hexagonal Os2Zr(0001) surface [P6_3/mmc], a half-occupied layer of Os termination above Zr | r2SCAN | direction-averaged surface stress (tensile positive): 1.6 N/m